DFT results

HSE06@PBE gives a sheet of Bi2Te3 (+1% biaxial strain in its plane) an E_vac − E_CBM of 4.48 eV.